Be5Au/α-Ga2O3(0001) interface
functional: r2SCAN meta-GGA
interfacial energy σ: -4.37 J/m²

Rh2Si/Si(001) interface, with Cl segregated at the interface
functional: r2SCAN meta-GGA
interfacial energy σ: 0.41 J/m²

Cu2Sb/SiGe(110) interface
functional: r2SCAN meta-GGA
interfacial energy σ: 0.72 J/m²

PtSi/Si(110) interface, with Ir segregated at the interface
functional: r2SCAN meta-GGA
interfacial energy σ: 0.33 J/m²